Q: What does r²SCAN give for ScSbNi2O6 in R3?
A: The net magnetic moment μ is 0.0 Bohr magnetons per atom.

Q: What does r²SCAN give for delafossite LaCuO2 in R-3m?
A: The calculated bandgap is 2.7 eV.